Simulation summary

a-InGaZnO4 at a low density of 5.53 g/cm³, Zn atom (bonded to 4 O; 3.78 Å from the defect) at interstitial H (charge -1; as H on metal; nearest metals Zn at 1.7 Å, Zn at 1.7 Å, Ga at 3.3 Å, Zn at 3.5 Å and In at 3.7 Å) by r2SCAN meta-GGA (remark: such values missed their lab check; a learned potential made the glass; usually not the lowest form at this charge) => ⁶⁷Zn quadrupole coupling constant (C_Q) 28.9 MHz, EFG asymmetry parameter η 0.64